Calculated properties

We ran r2SCAN+rVV10 on I4Rb2Yb [I4/mmm, tetragonal] and found that its energy above hull is 59 meV/atom, its cohesive energy is 3.07 eV/atom, its density is 4.28 g/cm³ and its formation energy with spin-orbit coupling is -1.652 eV/atom.
When Ag3Al4Zn [Pmn21, orthorhombic] is calculated with DFT (r2SCAN), the nearest neighbours (Al–Al) is 2.68 Å, the nearest neighbours (Ag–Al) is 2.71 Å and the nearest neighbours (Ag–Zn) is 2.72 Å.
When Au6Ge2Sb [C2/m, monoclinic] is calculated with DFT (r2SCAN), the elastic constant (C11) is 118 GPa, the elastic constant (C12) is 105 GPa, the elastic constant (C13) is 83.0 GPa, the elastic constant (C22) is 116 GPa, the elastic constant (C23) is 77.1 GPa and the elastic constant (C33) is 166 GPa.
When NbSSe2 [P21/m, monoclinic] is calculated with r2SCAN+rVV10, the colour CIELAB (L*) is 69, the colour CIELAB (a*) is 1, the colour CIELAB (b*) is 9 and the colour CIELAB (C*) is 9.